We ran transition-state theory on optB88-vdW//r2SCAN+rVV10 on trichloro(cyclopentadienyl)hafnium adsorbed on a full inhibitor layer of acetic acid (bound by AcOH → C2H3O2* + ½ H2; 6.7 per nm²) on bare Cu(111) surface (1.48 nm² cell, gas at 10 Pa) (remark: not checked against measurements; with estimated vibrations) and found that its log10 of the equilibrium fractional coverage by the intact molecule, ignoring reactions (250 °C) is -9.5.
When the reaction Mo(CO)6 → Mo(CO)5* + CO* at a full inhibitor layer of ethanethiol (bound by EtSH → C2H5S* + ½ H2; 5.0 per nm²) on TiN (100), bare (1.78 nm² cell) is calculated with r2SCAN+rVV10 (remark: not checked against measurements), the transition-state energy (relative to the separated reactants) is 1.79 eV, the shift of the transition-state energy by the inhibitor (inhibited less uninhibited surface, each at its best site) is 2.87 eV and the reaction energy (from the separated reactants to the adsorbed products) is 0.53 eV.